Calculated properties

compound  case  functional  remark  ε(-1/-2) − E_VBM, 4H-SiC [eV]
interstitial O near the interface of SiO2 on 4H-SiC(1-100)  0.1 Å into the amorphous SiO2 from interface 2, bonded to 3 Si at charge +2, bonded to 2 Si at charge -2  HISS  one site in one model; a metastable level in HSE06; its rebonding leaves an atom further out short of a bond; its depth differs with its charge; the same calculation in HSE06 missed its lab check  3.27